DFT results

We ran HISS on As3LiSi2 (Cmc2_1) and found that its calculated bandgap energy Eg from HISS is 2.01 eV and its calculated HISS minimum direct gap minus fundamental gap is 0.32 eV. When CdSSe2Si (C222_1) is calculated with HISS, the calculated bandgap energy Eg from HISS is 3.65 eV and the calculated HISS minimum direct gap minus fundamental gap is 0.04 eV. When beta-gallium oxide (C2/m) is calculated with HISS, the calculated bandgap energy Eg from HISS is 5.34 eV and the calculated HISS minimum direct gap minus fundamental gap is 0.00 eV. As measured, it has a band gap of 4.8 eV (β, 298 K).